{"compound": "α-PbO₂-type TiO₂ co-doped with 1 V on Ti sites and 1 N on O sites in 16 formula units", "system": "lowest-energy configuration found, zero stress, space group P1", "method": "r2SCAN+rVV10", "remark": "not checked against measurements; the α-PbO2-type cell's phonons weren't tested", "smallest lattice constant [Å]": 4.528, "intermediate unit-cell length [Å]": 4.878, "largest of the lattice constants a, b and c [Å]": 5.504, "V/Z [Å^3]": 30.40, "Δr_max from ideal atomic positions [Å]": 0.13}
{"compound": "bare monoclinic HfO2(001)", "system": "Ta atom (bonded to 5 Cl, and to O of the surface) of intact adsorbed TaCl5, coverage 0.95 per nm²", "method": "r2SCAN on r2SCAN+rVV10 geometries", "remark": "the surface is metastable, as it has a lower form; at best metastable, as a reacted form is lower", "Bader charge on Ta in the ground state [e]": 2.59, "QTAIM charge of Ta in the presence of the core hole, including the hole's charge [e]": 2.29, "extra electrons in the adsorbate's Bader volumes with the core hole relative to the ground state (overestimate of charge transfer)": 0.49}